Simulation summary

[PET-OMat-S+D3(BJ) (machine-learned potential)] C4H3N3 (Pc, monoclinic), at 3 GPa (remark: without LO-TO splitting): highest Γ-point phonon frequency = 3209 cm^-1
[SevenNet-l3i5 (machine-learned potential)] Ag4Au3In2 (C2/m, monoclinic) (remark: without LO-TO splitting): highest Γ-point phonon frequency = 126 cm^-1